Relaxed structures from a DFT study of these cases:
- bis(ethylcyclopentadienyl)ruthenium adsorbed on a full inhibitor layer of aniline (bound by aniline + OH* → C6H6N* + H2O; 2.7 per nm²) on amorphous MoO3 with 4.1 OH per nm² (a model of molybdenum's native oxide)
- the reaction Ru(EtCp)2 → C14H17Ru* + H* (by C-H scission; Ru(EtCp)2 = bis(ethylcyclopentadienyl)ruthenium) at a full inhibitor layer of aniline (bound by aniline + OH* → C6H6N* + H2O; 2.7 per nm²) on amorphous MoO3 with 4.1 OH per nm² (a model of molybdenum's native oxide)
- the reaction [C6H6N]* + Ru(EtCp)2 → EtCp* + [C6H6N]Ru(EtCp) (Ru(EtCp)2 = bis(ethylcyclopentadienyl)ruthenium) at a full inhibitor layer of aniline (bound by aniline + OH* → C6H6N* + H2O; 2.7 per nm²) on amorphous MoO3 with 4.1 OH per nm² (a model of molybdenum's native oxide)
- the reaction O-H* + Ru(EtCp)2 → O-Ru(EtCp)* + EtCpH (Ru(EtCp)2 = bis(ethylcyclopentadienyl)ruthenium) at a full inhibitor layer of aniline (bound by aniline + OH* → C6H6N* + H2O; 2.7 per nm²) on amorphous MoO3 with 4.1 OH per nm² (a model of molybdenum's native oxide)
- bis(ethylcyclopentadienyl)ruthenium adsorbed on a full inhibitor layer of aniline (bound by aniline + OH* → C6H6N* + H2O; 2.7 per nm²), less one molecule per cell, on amorphous MoO3 with 4.1 OH per nm² (a model of molybdenum's native oxide)
- the reaction O-H* + Ru(EtCp)2 → O-Ru(EtCp)* + EtCpH (Ru(EtCp)2 = bis(ethylcyclopentadienyl)ruthenium) at a full inhibitor layer of aniline (bound by aniline + OH* → C6H6N* + H2O; 2.7 per nm²), less one molecule per cell, on amorphous MoO3 with 4.1 OH per nm² (a model of molybdenum's native oxide)
- the reaction Ru(EtCp)2 → C14H17Ru* + H* (by C-H scission; Ru(EtCp)2 = bis(ethylcyclopentadienyl)ruthenium) at a full inhibitor layer of aniline (bound by aniline + OH* → C6H6N* + H2O; 2.7 per nm²), less one molecule per cell, on amorphous MoO3 with 4.1 OH per nm² (a model of molybdenum's native oxide)
- the reaction [C6H5N]H* + Ru(EtCp)2 → [C6H5N]Ru(EtCp)* + EtCpH (Ru(EtCp)2 = bis(ethylcyclopentadienyl)ruthenium) at a full inhibitor layer of aniline (bound by aniline + OH* → C6H6N* + H2O; 2.7 per nm²), less one molecule per cell, on amorphous MoO3 with 4.1 OH per nm² (a model of molybdenum's native oxide)

They can include metastable forms and reference structures, such as a clean host or a free molecule. Learned potentials proposed many of the starting structures, and made any amorphous part.

A slab (C18H21Mo24N3O72), relaxed in r2SCAN+rVV10 with the first 43 atoms held:
138
Lattice="13 0 0 -6.5 11.2583 0 0 0 30" pbc="T T F"
O -2.151 4.494 6
O -0.95 9.185 7.229
O 8.567 1.091 7.396
Mo -2.117 4.834 7.626
O -1.539 6.527 7.747
O 6.435 5.624 7.984
O 9.152 5.327 8.115
O -0.499 4.087 8.322
O 10.257 3.019 8.43
O 5.813 8.746 8.506
O 2.169 2.164 8.592
O 3.189 4.625 8.637
Mo -1.074 8.255 8.609
O 0.763 7.199 8.722
Mo 8.963 1.84 8.828
O 2.924 8.847 8.979
O 7.749 3.328 9.081
Mo 7.602 5.463 9.164
O -2.623 8.65 9.317
O 4.824 2.537 9.488
Mo 2.947 3.269 9.6
O 0.022 9.267 9.84
O 9.829 0.616 9.915
O -0.38 1.605 9.937
O 7.693 7.056 9.885
Mo 1.635 8.255 9.87
Mo -0.291 3.282 9.985
O -5.095 9.765 10.029
O 7.378 1.193 10.089
Mo 6.277 8.704 10.109
O -2.503 11.09 10.23
Mo 6.331 2.698 10.397
O 1.331 3.843 10.587
O 6.424 4.612 10.554
O -1.199 6.78 10.633
O 5.244 7.024 10.683
O 5.21 9.742 10.908
Mo -3.538 9.984 10.949
O 9.081 5.018 10.977
O -1.529 3.874 11.064
O 2.178 7.141 11.236
O 3.85 4.557 11.278
O 2.118 9.838 11.312
O 2.991 2.053 11.425
Mo 9.032 0.249 11.62
O 9.078 2.441 11.684
Mo 4.897 5.771 11.901
O -2.711 8.585 11.989
O 5.988 2.467 12.062
Mo 9.665 4.032 12.278
Mo -1.51 7.217 12.256
O -4.12 10.888 12.339
O 7.083 8.284 12.452
O 10.3 0.19 12.707
O 7.534 0.519 12.84
O 0.135 7.765 12.757
O -2.124 5.707 12.935
Mo 2.703 1.684 13.099
O 0.799 1.916 13.061
O 6.113 5.134 13.101
O 3.919 6.693 13.086
Mo 1.988 7.227 13.248
O 4.537 0.788 13.394
O 11.083 3.036 13.475
O 8.585 4.358 13.609
Mo 6.205 1.158 13.884
O 3.224 3.088 13.865
O 1.521 5.88 14.157
Mo 7.121 8.353 14.186
Mo -0.566 2.222 14.286
O 2.27 8.531 14.284
O -1.875 7.837 14.447
O 6.508 2.783 14.636
O -4.399 9.083 14.789
O 5.74 9.238 14.836
O 2.342 0.685 14.923
Mo 6.724 4.699 14.929
O 7.23 6.67 14.895
O 11.971 0.704 15.037
O 6.338 0.106 15.229
O 0.095 3.235 15.477
H 9.78 0.573 15.676
O 5.28 4.924 15.735
H -1.388 10.641 15.729
H 8.653 6.581 15.892
Mo -2.375 8.199 16.047
O -2.248 10.162 15.953
O 10.126 2.989 16.203
O 7.92 4.543 16.241
N 3.314 10.977 16.233
H -0.68 4.606 16.441
O -3.477 6.545 16.362
Mo -4.116 10.966 16.403
Mo 5.154 10.423 16.545
O -5.842 10.633 16.709
H 8.239 1.7 16.895
Mo 9.887 4.49 17.003
H 1.348 5.234 17.006
O -1.045 7.863 16.994
C 2.207 10.864 17.066
N -1.238 4.934 17.238
C 7.965 0.761 17.362
H 2.419 8.751 17.403
O -3.773 9.076 17.364
O 4.996 9.029 17.476
O 2.868 0.77 17.605
H -4.583 8.605 17.589
C 1.859 9.643 17.652
H 11.067 1.357 17.764
N 11.635 0.538 17.969
C 0.966 5.528 17.979
C 6.897 0.694 18.242
C -0.414 5.449 18.228
H 6.33 1.589 18.465
C 0.782 9.587 18.519
O 9.445 4.256 18.613
H 2.888 6.016 18.772
C 0.047 10.736 18.816
C 12.523 0.773 19
H -0.892 2.883 19.041
C 1.824 5.965 18.973
H 0.503 8.638 18.956
H 6.604 9.973 19.251
C -0.31 2.081 19.482
C -0.917 5.841 19.475
H -0.802 10.677 19.486
C -6.24 10.991 19.587
H -1.982 5.794 19.665
C 1.327 6.335 20.22
C 0.598 2.347 20.49
C -0.043 6.272 20.462
C 1.16 0.01 20.601
H 0.728 3.368 20.831
C 1.346 1.314 21.049
H 2 6.684 20.993
H -4.774 10.458 21.046
H -0.437 6.568 21.426
H 2.065 1.524 21.832

A slab (C25H29Mo24N3O72Ru), relaxed in r2SCAN+rVV10 with the first 43 atoms held:
154
Lattice="13 0 0 -6.5 11.2583 0 0 0 32.5" pbc="T T F"
O -2.151 4.494 6
O -0.95 9.185 7.229
O 8.567 1.091 7.396
Mo -2.117 4.834 7.626
O -1.539 6.527 7.747
O 6.435 5.624 7.984
O 9.152 5.327 8.115
O -0.499 4.087 8.322
O 10.257 3.019 8.43
O 5.813 8.746 8.506
O 2.169 2.164 8.592
O 3.189 4.625 8.637
Mo -1.074 8.255 8.609
O 0.763 7.199 8.722
Mo 8.963 1.84 8.828
O 2.924 8.847 8.979
O 7.749 3.328 9.081
Mo 7.602 5.463 9.164
O -2.623 8.65 9.317
O 4.824 2.537 9.488
Mo 2.947 3.269 9.6
O 0.022 9.267 9.84
O 9.829 0.616 9.915
O -0.38 1.605 9.937
O 7.693 7.056 9.885
Mo 1.635 8.255 9.87
Mo -0.291 3.282 9.985
O -5.095 9.765 10.029
O 7.378 1.193 10.089
Mo 6.277 8.704 10.109
O -2.503 11.09 10.23
Mo 6.331 2.698 10.397
O 1.331 3.843 10.587
O 6.424 4.612 10.554
O -1.199 6.78 10.633
O 5.244 7.024 10.683
O 5.21 9.742 10.908
Mo -3.538 9.984 10.949
O 9.081 5.018 10.977
O -1.529 3.874 11.064
O 2.178 7.141 11.236
O 3.85 4.557 11.278
O 2.118 9.838 11.312
O 2.983 2.059 11.457
Mo 9.052 0.245 11.623
O 9.112 2.438 11.683
Mo 4.896 5.776 11.902
O -2.727 8.572 11.981
O 5.997 2.477 12.064
Mo 9.675 4.037 12.278
Mo -1.518 7.21 12.259
O -4.107 10.882 12.348
O 6.958 8.237 12.457
O 10.339 0.173 12.683
O 7.574 0.55 12.848
O 0.126 7.764 12.761
O -2.116 5.684 12.919
Mo 2.756 1.656 13.13
O 6.125 5.157 13.094
O 3.911 6.69 13.089
O 0.843 1.807 13.188
Mo 1.98 7.216 13.248
O 4.577 0.763 13.362
O 11.126 3.042 13.49
O 8.592 4.343 13.612
Mo 6.234 1.178 13.883
O 3.252 3.065 13.902
O 1.511 5.858 14.14
Mo 7.066 8.342 14.182
Mo -0.591 2.151 14.32
O 2.259 8.509 14.3
O -1.918 7.773 14.439
O 6.477 2.809 14.633
O -4.49 9.229 14.598
Mo 6.735 4.724 14.932
O 7.313 6.672 14.897
O 5.654 9.159 14.903
O 11.846 0.642 15.015
O 2.567 0.678 15.071
O 6.387 0.129 15.222
O 0.057 3.084 15.588
H -1.32 10.516 15.637
O 5.284 4.991 15.714
H 8.738 6.44 15.956
O -2.122 10.027 15.972
H 9.788 0.682 16.07
Mo -2.323 8.048 16.091
O 10.02 2.85 16.237
O 7.889 4.498 16.266
O -3.362 6.319 16.336
Mo -4.074 10.713 16.335
O -5.841 10.578 16.497
N 3.306 10.993 16.458
H -0.718 4.403 16.564
Mo 5.165 10.388 16.559
O -0.988 7.641 17.014
Mo 9.841 4.341 17.067
H 1.303 5.083 17.119
O -3.846 8.825 17.087
H 8.105 1.575 17.15
C 2.154 10.753 17.189
N -1.277 4.725 17.363
H 2.422 8.623 17.355
C 7.844 0.593 17.528
O 4.823 9.082 17.557
H -0.154 1.099 17.72
C 1.826 9.475 17.656
O 2.827 0.225 17.878
N 12.027 0.537 17.926
C 0.924 5.334 18.104
C 6.757 0.423 18.362
C -0.455 5.23 18.355
C 0.744 9.321 18.505
H 6.14 1.275 18.623
O 9.306 4.144 18.658
H 2.845 5.823 18.898
H 0.499 8.334 18.875
C -0.039 10.418 18.863
Ru -3.629 9.645 18.964
C 11.419 0.906 19.106
C 1.784 5.749 19.107
H -0.44 2.726 19.279
H 3.672 10.414 19.269
H -0.895 10.285 19.512
C -0.952 5.583 19.616
C 10.465 0.088 19.73
C -1.192 2.098 19.744
H -2.014 5.499 19.81
H 8.952 6.969 19.87
H 2.47 1.549 20.005
H 6.961 8.786 20.147
C -3.942 7.978 20.244
C 1.292 6.073 20.369
C -4.994 8.943 20.378
H 0.41 0.178 20.541
H -1.735 8.19 20.517
C -0.076 5.989 20.613
C -2.72 8.63 20.579
C 9.911 0.464 20.942
C -4.429 10.181 20.871
C 2.086 1.451 21.022
C 11.248 2.459 20.956
C -3.025 9.981 20.985
C 1.297 0.158 21.178
H 1.448 2.311 21.231
H 1.967 6.4 21.151
H -2.305 10.724 21.294
H -1.438 3.383 21.427
H 2.671 11.079 21.404
C 10.292 1.649 21.564
H -0.466 6.239 21.594
H 2.931 1.492 21.712
H 0.917 0.072 22.205
H 9.851 1.94 22.509

A slab (C18H21Mo24N3O72), relaxed in r2SCAN+rVV10 with the first 43 atoms held:
138
Lattice="13 0 0 -6.5 11.2583 0 0 0 30" pbc="T T F"
O -2.151 4.494 6
O -0.95 9.185 7.229
O 8.567 1.091 7.396
Mo -2.117 4.834 7.626
O -1.539 6.527 7.747
O 6.435 5.624 7.984
O 9.152 5.327 8.115
O -0.499 4.087 8.322
O 10.257 3.019 8.43
O 5.813 8.746 8.506
O 2.169 2.164 8.592
O 3.189 4.625 8.637
Mo -1.074 8.255 8.609
O 0.763 7.199 8.722
Mo 8.963 1.84 8.828
O 2.924 8.847 8.979
O 7.749 3.328 9.081
Mo 7.602 5.463 9.164
O -2.623 8.65 9.317
O 4.824 2.537 9.488
Mo 2.947 3.269 9.6
O 0.022 9.267 9.84
O 9.829 0.616 9.915
O -0.38 1.605 9.937
O 7.693 7.056 9.885
Mo 1.635 8.255 9.87
Mo -0.291 3.282 9.985
O -5.095 9.765 10.029
O 7.378 1.193 10.089
Mo 6.277 8.704 10.109
O -2.503 11.09 10.23
Mo 6.331 2.698 10.397
O 1.331 3.843 10.587
O 6.424 4.612 10.554
O -1.199 6.78 10.633
O 5.244 7.024 10.683
O 5.21 9.742 10.908
Mo -3.538 9.984 10.949
O 9.081 5.018 10.977
O -1.529 3.874 11.064
O 2.178 7.141 11.236
O 3.85 4.557 11.278
O 2.118 9.838 11.312
O 2.93 2.021 11.399
Mo 9.039 0.249 11.622
O 9.1 2.444 11.689
Mo 4.904 5.763 11.888
O -2.692 8.595 12.027
O 6.039 2.514 12.069
Mo 9.675 4.036 12.285
Mo -1.506 7.223 12.257
O -4.114 10.866 12.344
O 7.109 8.279 12.386
O 10.343 0.184 12.665
O 0.134 7.756 12.772
O 7.572 0.529 12.869
O -2.135 5.734 12.966
Mo 2.67 1.71 13.102
O 6.111 5.115 13.089
O 3.913 6.667 13.09
O 0.755 1.734 13.186
Mo 1.961 7.063 13.211
O 4.596 0.846 13.257
O 11.065 3.043 13.555
O 8.59 4.364 13.611
O 3.146 3.18 13.758
O 1.431 5.589 13.828
Mo 6.209 1.185 13.871
Mo 7.163 8.35 14.121
Mo -0.695 2.028 14.346
O 2.137 8.197 14.469
O 6.472 2.819 14.629
O -1.79 7.834 14.703
O -4.344 9.026 14.713
O 7.177 6.676 14.84
O 5.798 9.253 14.806
O 2.69 0.79 14.897
Mo 6.691 4.71 14.91
O 11.633 0.555 15.087
O 6.286 0.165 15.246
O -0.002 2.898 15.595
H -1.382 5.627 15.562
H 3.013 9.602 15.604
O 5.266 4.954 15.735
H -1.427 10.636 15.736
H 0.593 6.725 15.964
H 8.413 6.722 15.956
O -2.246 10.204 16.119
O 7.921 4.54 16.235
Mo -2.56 8.24 16.196
O -3.735 6.698 16.449
H 0.866 9.829 16.378
N -1.458 5.146 16.457
N 3.485 9.714 16.503
O -5.77 11.181 16.508
Mo -4.011 11.224 16.469
Mo 5.344 10.308 16.567
O 9.96 2.789 16.709
C 0.757 6.042 16.788
Mo 9.762 4.485 16.956
H 2.759 6.696 17.13
C -0.273 5.174 17.178
O -4.029 9.338 17.345
O -1.457 7.865 17.392
C 1.241 9.741 17.388
C 1.967 6.03 17.455
H -4.926 9.007 17.528
H 10.56 0.996 17.552
C 2.624 9.605 17.582
O 2.964 1.042 17.664
O 6.084 9.224 17.652
N 11.299 0.373 17.899
C -0.076 4.327 18.277
H -0.664 9.996 18.318
C 2.168 5.171 18.532
C 0.393 9.826 18.476
H -0.86 3.647 18.579
O 9.705 4.625 18.627
C 1.137 4.329 18.943
C 3.116 9.442 18.89
H 3.122 5.155 19.044
C 11.759 0.793 19.125
H 4.171 9.279 19.053
H -5.988 10.795 19.17
H 10.118 2.168 19.373
C -0.069 0.277 19.702
C 11.019 1.767 19.823
H 1.283 3.65 19.774
C 0.887 9.693 19.77
C 2.246 9.475 19.967
H 0.214 9.751 20.616
C 0.347 0.735 20.939
H 2.638 9.345 20.968
C 11.446 2.213 21.059
H 1.26 0.343 21.37
C -0.388 1.701 21.623
H 10.872 2.97 21.578
H -0.049 2.058 22.588

A slab (C32H39Mo24N3O72Ru), relaxed in r2SCAN+rVV10 with the first 43 atoms held:
171
Lattice="13 0 0 -6.5 11.2583 0 0 0 32.5" pbc="T T F"
O -2.151 4.494 6
O -0.95 9.185 7.229
O 8.567 1.091 7.396
Mo -2.117 4.834 7.626
O -1.539 6.527 7.747
O 6.435 5.624 7.984
O 9.152 5.327 8.115
O -0.499 4.087 8.322
O 10.257 3.019 8.43
O 5.813 8.746 8.506
O 2.169 2.164 8.592
O 3.189 4.625 8.637
Mo -1.074 8.255 8.609
O 0.763 7.199 8.722
Mo 8.963 1.84 8.828
O 2.924 8.847 8.979
O 7.749 3.328 9.081
Mo 7.602 5.463 9.164
O -2.623 8.65 9.317
O 4.824 2.537 9.488
Mo 2.947 3.269 9.6
O 0.022 9.267 9.84
O 9.829 0.616 9.915
O -0.38 1.605 9.937
O 7.693 7.056 9.885
Mo 1.635 8.255 9.87
Mo -0.291 3.282 9.985
O -5.095 9.765 10.029
O 7.378 1.193 10.089
Mo 6.277 8.704 10.109
O -2.503 11.09 10.23
Mo 6.331 2.698 10.397
O 1.331 3.843 10.587
O 6.424 4.612 10.554
O -1.199 6.78 10.633
O 5.244 7.024 10.683
O 5.21 9.742 10.908
Mo -3.538 9.984 10.949
O 9.081 5.018 10.977
O -1.529 3.874 11.064
O 2.178 7.141 11.236
O 3.85 4.557 11.278
O 2.118 9.838 11.312
O 2.958 2.044 11.434
Mo 9.036 0.248 11.626
O 9.061 2.47 11.732
Mo 4.859 5.804 11.911
O -2.737 8.547 11.974
O 5.995 2.404 12.064
Mo 9.695 4.056 12.285
Mo -1.501 7.218 12.257
O 7.084 8.319 12.445
O -4.086 10.864 12.358
O 10.357 0.184 12.649
O 0.142 7.832 12.697
O 7.611 0.517 12.945
O -2.058 5.673 12.927
O 6.142 5.254 13.049
O 0.768 1.677 13.143
Mo 2.727 1.694 13.131
O 3.869 6.709 13.125
Mo 1.976 7.286 13.244
O 4.544 0.895 13.436
O 11.116 2.94 13.444
O 8.692 4.436 13.69
Mo 6.245 1.305 13.836
O 3.054 3.185 13.834
O 1.444 5.987 14.186
Mo 7.196 8.369 14.171
O 2.237 8.642 14.238
Mo -0.638 2.007 14.285
O -1.829 7.825 14.39
O 6.647 2.891 14.537
O -4.34 9.165 14.689
Mo 6.767 4.789 14.845
O 7.413 6.709 14.909
O 5.784 9.156 14.94
O 2.546 0.77 14.994
O 11.759 0.547 15.095
O 6.259 0.39 15.444
O 0.048 2.983 15.504
H -0.925 10.942 15.621
O 5.334 5.007 15.657
H 2.928 10.069 15.652
H 8.708 6.563 15.772
O 10.098 3.145 15.996
Mo -2.317 8.238 15.988
O -2.169 10.097 15.953
O -3.4 6.483 16.224
H -0.629 4.277 16.322
H 0.819 9.832 16.368
Mo -3.925 10.958 16.401
H 1.458 4.849 16.56
N 3.409 10.056 16.552
Mo 5.361 10.273 16.63
O -5.69 10.746 16.599
O 7.877 4.564 16.804
Mo 9.999 4.578 16.869
O -1.029 7.794 16.967
N -1.1 4.845 17.057
H 7.444 1.752 17.188
O -3.794 8.979 17.304
C 1.163 9.867 17.392
C 1.2 5.293 17.514
H -4.63 8.53 17.479
H 11.074 1.281 17.551
C 2.546 9.926 17.623
O 3.057 0.653 17.706
C 6.857 2.492 17.711
C 7.041 3.91 17.653
H 5.583 6.498 17.757
O 5.68 9.099 17.803
N 11.66 0.526 17.903
C -0.151 5.375 17.896
H 3.212 5.767 18.026
H -0.795 9.878 18.245
C 2.177 5.809 18.343
H 7.995 6.597 18.443
C 0.268 9.877 18.445
C 5.673 2.256 18.461
C 6.049 4.555 18.472
H 5.22 1.293 18.63
O 9.767 4.306 18.658
C 5.912 6.027 18.69
C 5.175 3.515 18.921
C 12.439 0.931 18.966
H -1.415 2.909 19.013
H 8.843 3.975 19.041
C 3.005 9.903 18.959
C -0.504 5.974 19.117
C 7.191 6.708 19.174
H 4.061 9.918 19.177
H 6.997 10.325 19.198
H 7.012 7.771 19.338
H -1.55 6.055 19.388
H 5.114 6.196 19.419
C -0.693 2.24 19.466
H 4.284 3.662 19.516
C 0.372 0.072 19.572
C 1.829 6.385 19.562
Ru 7.119 3.167 19.801
C 0.728 9.866 19.758
C 0.489 6.459 19.945
C 2.096 9.862 20.003
H 7.539 6.259 20.105
H 2.595 6.803 20.203
C 0.093 2.678 20.516
C 1.153 0.524 20.622
H 9.642 1.843 20.55
H 0.018 9.849 20.578
H 4.4 1.27 20.921
H -0.013 3.697 20.868
H 0.223 6.925 20.886
C 8.777 2.329 20.979
H 2.468 9.842 21.022
C 1.026 1.825 21.099
H 9.416 4.472 21.134
H -4.616 11.113 21.06
H 7.338 0.653 21.237
C 8.655 3.723 21.29
C 7.562 1.698 21.363
C 7.364 3.944 21.844
H 1.648 2.175 21.913
C 6.676 2.69 21.893
C 4.615 1.207 21.989
H 5.221 0.316 22.161
H 6.968 4.89 22.183
H 4.7 3.341 22.313
H 3.671 1.065 22.516
C 5.323 2.459 22.491
H 5.447 2.39 23.579

A slab (C32H39Mo24N3O72Ru), relaxed in r2SCAN+rVV10 with the first 43 atoms held:
171
Lattice="13 0 0 -6.5 11.2583 0 0 0 32.5" pbc="T T F"
O -2.151 4.494 6
O -0.95 9.185 7.229
O 8.567 1.091 7.396
Mo -2.117 4.834 7.626
O -1.539 6.527 7.747
O 6.435 5.624 7.984
O 9.152 5.327 8.115
O -0.499 4.087 8.322
O 10.257 3.019 8.43
O 5.813 8.746 8.506
O 2.169 2.164 8.592
O 3.189 4.625 8.637
Mo -1.074 8.255 8.609
O 0.763 7.199 8.722
Mo 8.963 1.84 8.828
O 2.924 8.847 8.979
O 7.749 3.328 9.081
Mo 7.602 5.463 9.164
O -2.623 8.65 9.317
O 4.824 2.537 9.488
Mo 2.947 3.269 9.6
O 0.022 9.267 9.84
O 9.829 0.616 9.915
O -0.38 1.605 9.937
O 7.693 7.056 9.885
Mo 1.635 8.255 9.87
Mo -0.291 3.282 9.985
O -5.095 9.765 10.029
O 7.378 1.193 10.089
Mo 6.277 8.704 10.109
O -2.503 11.09 10.23
Mo 6.331 2.698 10.397
O 1.331 3.843 10.587
O 6.424 4.612 10.554
O -1.199 6.78 10.633
O 5.244 7.024 10.683
O 5.21 9.742 10.908
Mo -3.538 9.984 10.949
O 9.081 5.018 10.977
O -1.529 3.874 11.064
O 2.178 7.141 11.236
O 3.85 4.557 11.278
O 2.118 9.838 11.312
O 2.94 2.05 11.459
Mo 9.017 0.253 11.632
O 9.074 2.454 11.708
Mo 4.887 5.778 11.895
O -2.649 8.617 11.985
O 5.983 2.477 12.062
O 7.448 8.214 12.237
Mo 9.663 4.051 12.285
Mo -1.49 7.219 12.257
O -4.105 10.876 12.359
O 10.293 0.2 12.709
O 0.155 7.772 12.739
O 7.516 0.539 12.862
O -2.105 5.7 12.937
Mo 2.654 1.669 13.131
O 0.707 1.795 13.138
O 6.124 5.153 13.072
O 3.92 6.698 13.09
Mo 2.007 7.272 13.255
O 4.525 0.892 13.498
O 11.076 2.991 13.493
O 8.603 4.405 13.624
Mo 6.224 1.236 13.934
O 3.062 3.108 13.899
Mo 7.302 8.41 13.964
O 1.534 5.973 14.233
O 2.284 8.621 14.228
O 5.952 9.384 14.203
Mo -0.616 2.207 14.365
O -1.828 7.851 14.417
O 6.528 2.885 14.631
O 7.186 6.752 14.817
O 2.249 0.66 14.922
Mo 6.693 4.823 14.921
O -4.292 9.119 14.86
O 6.386 0.243 15.317
O 11.831 0.847 15.402
O 0.082 3.348 15.405
O 5.224 5.002 15.697
H 8.592 6.723 15.826
H -1.385 10.745 15.837
O -2.25 10.243 15.9
Mo -2.378 8.303 15.978
O 10.031 3.194 16.147
O 7.849 4.695 16.285
H -0.767 4.78 16.311
O -3.53 6.661 16.285
O 4.521 9.156 16.371
Mo -4.227 10.896 16.367
H 9.816 1.37 16.649
O -5.964 10.667 16.726
H 1.304 5.236 16.834
Mo 4.968 10.687 16.851
N 9.785 0.415 17.013
Mo 9.812 4.687 16.963
O -1.085 7.965 16.984
N -1.288 5.093 17.138
O -3.751 9.112 17.39
H 7.888 2.163 17.501
C 8.566 0.119 17.593
O 2.824 0.693 17.571
H -4.504 8.59 17.695
C 7.642 1.156 17.819
H 11.458 2.413 17.824
C 0.967 5.545 17.818
H 2.414 9.26 17.76
C 1.73 10.073 17.974
H 0.919 1.32 18.131
C -0.41 5.554 18.102
H 4.396 7.814 18.209
C 6.423 0.888 18.419
H 5.708 1.692 18.562
O 9.426 4.459 18.598
H 2.935 5.899 18.56
C 0.514 9.82 18.59
C -1.001 2.298 18.749
H 5.638 5.757 18.724
C 5.342 7.875 18.731
N 5.208 10.336 18.717
C 1.876 5.925 18.789
C -0.398 10.849 18.812
C 0.317 1.761 18.904
H 0.269 8.806 18.875
C 6.05 6.717 19.016
C 5.86 9.137 19.067
H -1.363 10.638 19.26
C -0.85 5.987 19.36
H 3.164 2.88 19.564
H -1.913 6.027 19.568
C 7.29 6.778 19.649
C 7.1 9.186 19.725
H 7.848 5.872 19.845
C -1.416 2.777 20.033
C 1.439 6.333 20.047
C 7.804 8.021 20.005
H 3.405 9.215 20.049
H -5.489 10.155 19.982
Ru 11.773 0.672 20.113
H 8.88 0.499 20.219
H 10.647 3.273 20.234
H 2.43 0.619 20.26
C 0.716 1.869 20.252
C 0.074 6.366 20.322
H -4.227 8.093 20.487
C 3.046 2.646 20.623
C 9.723 0.048 20.723
C 2.051 1.492 20.797
H 2.157 6.638 20.799
H 4.022 2.373 21.027
C -0.364 2.493 20.959
C 3.315 9.816 20.954
H 2.696 3.547 21.13
H -0.276 6.702 21.292
H 5.297 7.789 21.421
H 2.412 9.451 21.471
C 10.457 0.69 21.753
H 1.96 1.224 21.854
C 4.503 9.706 21.869
H -0.364 2.726 22.014
H 10.269 1.668 22.172
C 5.1 8.414 22.295
C 4.82 10.947 22.353
H 3.204 7.448 22.774
H 6.059 8.594 22.786
H 5.579 11.147 23.099
C 4.165 7.656 23.248
H 4.61 6.702 23.534
H 3.973 8.234 24.154
